[r²SCAN+rVV10] Ra2AsBr in R-3m: mean Bader basin volume (Ra) = 35.6 Å³, mean Bader basin volume (As) = 49.4 Å³, mean Bader basin volume (Br) = 46.0 Å³
[r²SCAN+rVV10] Rb2SiCl5F in I4mm: mean Bader basin volume (Rb) = 26.6 Å³, mean Bader basin volume (Si) = 3.9 Å³, mean Bader basin volume (Cl) = 29.3 Å³, mean Bader basin volume (F) = 17.4 Å³